DFT results

r²SCAN run on Ta4ZrC4 (space group I4/m) (remark: doubtful) finished: formation enthalpy = -0.79 eV atom⁻¹
r²SCAN run on Pd3Se4 (space group Fd-3m) finished: formation enthalpy = -0.33 eV atom⁻¹